{"formula": "ZrHfMo", "sg": "I4mm, #107", "case": "on the lattice of ZrNbMo", "xc": "r²SCAN", "mean nearest-neighbour (NN) spacing [Å]": 2.796, "average distance from the Hf site to its 13 nearest neighbors [Å]": 3.066}
{"formula": "MgCd2Zn2O5", "sg": "R3m, #160", "xc": "GGA-PBEsol", "arithmetic mean of the Voigt and Reuss shear moduli [GPa]": 28.45, "VRH Young's modulus [GPa]": 78.97, "second-order elastic constant C11 [GPa]": 152.4, "second-order elastic constant C12 [GPa]": 95.17, "second-order elastic constant C13 [GPa]": 90.04}
{"formula": "HfTiNbPd", "sg": "P4mm, #99", "xc": "GGA-PBEsol", "resistivity ρ at 300 K [μΩ cm]": 23.6}
{"formula": "Ru3GeSi2", "sg": "P4/mmm", "xc": "PET-MAD-S 1.6 (machine-learned potential)", "min. optical phonon freq. at Γ (imag. as negative) [cm⁻¹]": 88.84}